Within r2SCAN on r2SCAN+rVV10 geometries, reacted hexafluorobutadiene (turned into C5H3F6 (with CH3 from the slab, on Si)) on α-cristobalite SiO2(101) slab terminated by 2.4 Me3SiO and 2.4 OH groups per nm² of surface (surface concentration Γ = 0.61 nm⁻²) (remark: one of several forms of this termination; other products may be lower) is found to have a ΔE_vac (adsorbate-covered minus adsorbate-free surface) of 0.34 eV.
Within r2SCAN on r2SCAN+rVV10 geometries, reacted NH (turned into NH2 (with H from the slab, on O)) on amorphous Al2O3 with a surface OH density of 7.2 nm⁻² (surface concentration Γ = 0.90 nm⁻²) (remark: one small patch, and a learned potential made the glass; the surface is metastable, as it has a lower form; other products may be lower) is found to have a ΔE_vac (adsorbate-covered minus adsorbate-free surface) of -0.30 eV.
Reacted H2S (split into SH (on Si) and H (on Si)) on bare (100)-oriented silicon surface with asymmetric dimers in a primitive (2×2) pattern (surface concentration Γ = 0.85 nm⁻²) was studied in r2SCAN on r2SCAN+rVV10 geometries (remark: other products may be lower), where its ΔE_vac (adsorbate-covered minus adsorbate-free surface) equals 0.06 eV.
Intact adsorbed dicobalt hexacarbonyl tert-butylacetylene on clean amorphous InGaZnO4 surface (surface concentration Γ = 0.86 nm⁻²) was studied in r2SCAN on r2SCAN+rVV10 geometries (remark: one small patch, and a learned potential made the glass), where its ΔE_vac (adsorbate-covered minus adsorbate-free surface) equals -0.52 eV.